DFT results

| compound | symmetry | case | functional | result |
|---|---|---|---|---|
| carbon | Fd-3m | Hg_{C} center, charge +1, spin 3/2, about Td symmetry, nucleus: C with 4 C at 1.52 to 1.54 Å, 3.66 Å from the atom with the most spin, mean of 12 alike | hybrid DFT (HSE06) | ¹³C isotropic hyperfine parameter a_iso 2.25 MHz; dipolar ¹³C hyperfine coupling constant T (A∥ = a_iso + 2T) 0.56 MHz; spin density integrated over the atom's Voronoi cell 0.010 electrons; l = 0 projected spin population in the atom's PAW sphere 0.001 electrons; integrated p spin density inside the atomic PAW sphere 0.007 electrons |
| 4H-silicon carbide | - | Mg_{Si}-O_{i} complex, 4H polytype, charge -1, spin 1/2, on the quasi-cubic site of Si, about Cs symmetry, nucleus: C with 1 O at 1.35 Å, 2 Si at 1.81 Å and 1 Mg at 2.34 Å, with the most spin | DD-PBE0 on HSE06 geometries | ¹³C isotropic hyperfine parameter a_iso 67.4 MHz; dipolar ¹³C hyperfine coupling constant T (A∥ = a_iso + 2T) 63.8 MHz; spin density integrated over the atom's Voronoi cell 0.628 electrons |